Computed values

InGaSSe2 [R3m], sheet, 1 layer; HSE06+D3(BJ); calculated smallest direct gap: 1.357 eV
(112̄0) LaFe₂Si surface [R3m], 7.8 Å slab; r²SCAN; density of states within about 0.2 eV of the Fermi level: 0.746 states/eV per atom; spin polarisation near the Fermi level: -29.67 %; largest spin moment on one atom: 2.549 μB
(101) ZrNi₂Ge₃ surface [I4/mmm], 7.7 Å slab; HSE (remark: doubtful: it includes the strain energy of another functional's geometry); surface energy: 1.71 J/m2
Y₂HfN₃ [I4/mmm]; r²SCAN; formation energy: -1.94 eV/atom